Calculated properties

crystal, system, functional, remark, result
bare TiN(100), "reaction [C2H3O2]* + RuCpEt(CO)2 → [C2H3O2]Ru(C5H5)Et(CO)* + CO (RuCpEt(CO)2 = dicarbonyl(cyclopentadienyl)(ethyl)ruthenium) at a full inhibitor layer of acetic acid (bound by AcOH → C2H3O2* + ½ H2; 5.6 per nm²), less one molecule per cell,, 1.78 nm² cell, gas at 10 Pa", transition-state theory on optB88-vdW//r2SCAN+rVV10, "not checked against measurements; from a constrained structure, not a true saddle; with estimated vibrations", decadic logarithm of the rate coefficient in s⁻¹ for reaction out of the adsorbed state at 250 °C -21.3
a-HfO2 (6.7 OH nm⁻²) bearing O-Ru(cymene)(chd·H)* from O-H* + Ru(cymene)(chd) → O-Ru(cymene)(chd·H)*, "reaction Ru(cymene)(chd·H)* + H2 → RuH(cymene)* + chd·H2, 1.19 nm² periodic slab model", optB88-vdW//r2SCAN+rVV10, not checked against measurements; one patch of a glass that a learned potential made, "energy of the adsorbed products relative to the separated reactants 1.01 eV; reaction energy from the separated reactants to the separated products 1.58 eV; byproduct desorption energy, E_des 0.57 eV"
clean (110) facet of W, "reaction Hf(MeCp)2Me2 → Hf(MeCp)Me2* + MeCp* (Hf(MeCp)2Me2 = dimethylbis(methylcyclopentadienyl)hafnium) at a full inhibitor layer of butanethiol (bound by BuSH → C4H9S* + ½ H2; 6.1 per nm²), less one molecule per cell,, 1.48 nm² periodic slab model", r2SCAN+rVV10, "not checked against measurements; from a constrained structure, not a true saddle; the inhibitors move aside, over an unknown barrier; the reference layer relaxed to a lower form", transition-state energy referenced to the reactants at infinite separation 5.86 eV; activation barrier from the adsorbed state 6.51 eV
H-terminated Si(110) (one H per top-layer Si atom), "bis(cyclopentadienyl)ruthenium adsorbed, 1.25 nm² periodic slab model", rev-vdW-DF2//r2SCAN+rVV10, not checked against measurements, "adsorption energy for molecular (undissociated) adsorption, negative if favorable -0.41 eV"
OH-terminated amorphous SiO2 (4.1 OH nm⁻²), "H2O adsorbed on a full inhibitor layer of trimethoxy(phenyl)silane (bound by SiPh(OMe)3 + H* → SiC8H11O2* + CH4O; 2.1 per nm²), lateral cell area 1.45 nm², under 10 Pa of gas", transition-state theory on HSE06-D3(BJ)//r2SCAN+rVV10, r2SCAN+rVV10 missed its lab check on layers' densities and losses; one patch of a glass that a learned potential made; the slab has a lower form, "base-10 logarithm of the equilibrium fractional coverage of the intact adsorbate at 250 °C, without reactions -6.6"
clean (111) facet of Cu, "reaction Ta(NtBu)(NMe2)3 → Ta(NtBu)(NMe2)2* + NMe2* (Ta(NtBu)(NMe2)3 = (tert-butylimido)tris(dimethylamido)tantalum) at a full inhibitor layer of aniline (bound by aniline → C6H6N* + ½ H2; 5.4 per nm²), less one molecule per cell,, 1.48 nm² periodic slab model", optB88-vdW//r2SCAN+rVV10, "not checked against measurements; a surface atom is drawn up, over an unknown barrier; from a constrained structure, not a true saddle; the inhibitors move aside, over an unknown barrier", "transition-state energy referenced to the reactants at infinite separation 2.00 eV; activation barrier from the adsorbed state 2.92 eV; ΔETS, inhibited minus uninhibited surface, each at its best site 2.96 eV"
"amorphous Si3N4 with 4.3 NH2 and 4.3 NH per nm², carrying the product of N-H* + Ru(cymene)(chd) → N-Ru(cymene)(chd·H)*", "H2 adsorbed, 1.16 nm² cell", r2SCAN+rVV10, one patch of a glass that a learned potential made; the reference surface relaxed to a lower form; the slab has a lower form, "change in the surface-normal dipole moment per cell on adsorption, positive if its positive end is on the vacuum side -0.02 e Å; zero-point correction to the adsorption energy, ΔE_ZPE 0.09 eV; harmonic adsorption entropy at 250 °C and 1 bar -93 J/(mol K)"
clean (10-10) facet of Ru, "reaction MoO2Cl2 → MoO2Cl* + Cl* at a full inhibitor layer of (dimethylamino)trimethylsilane (bound by SiMe3(NMe2) → SiC5H14N* + ½ H2; 2.2 per nm²), less one molecule per cell,, 0.92 nm² periodic slab model", r2SCAN+rVV10, r2SCAN+rVV10's magnetism here may be an artefact, length of the reacting Mo–Cl bond in the transition-state structure 2.98 Å; length of the reacting Mo–Ru bond in the transition-state structure 2.61 Å; length of the reacting Cl–Ru bond in the transition-state structure 2.43 Å
"wurtzite-structure (B4) CoO(0001) with 5.7 bridging OH per nm², standing in for the native oxide of cobalt", "tetrakis(dimethylamido)hafnium adsorbed on a full inhibitor layer of butylphosphonic acid (bound by BuPO3H2 → PC4H10O3* + H*; 2.8 per nm²), less one molecule per cell,, 1.40 nm² periodic slab model", rev-vdW-DF2//r2SCAN+rVV10, not checked against measurements; includes a rearrangement of the surface; this method nearly closes the oxide's gap, "adsorption energy for molecular (undissociated) adsorption, negative if favorable -1.08 eV"